{"formula": "LaB₃C₃", "sg": "Pm-3n, #223", "case": "start: r²SCAN", "xc": "GW (G0W0@r2SCAN)", "calculated bandgap energy [eV]": 1.29}